DFT results

Formula; Symmetry; System; Theory; Result
MgAcReO6; P312; (11-20) surface, 10.5 Å film; TASK; electron affinity 4.97 eV
Ag6Sn5; C2/m; -; LDA; average DOS within approximately ±0.4 eV of the Fermi level 0.357 states/eV per atom
monoclinic PbSnZn₂Cu₄S₈; No. 6; -; PET-OMAD-S (machine-learned potential); "shear sound speed (polycrystalline) 2.279 km s⁻¹; θD^el 281.6 K"
(1 0 0)-oriented triclinic Cu₂Au₁₃ surface; No. 2; slab thickness = 9.9 Å; HSE06; computed energy gap 0.00 eV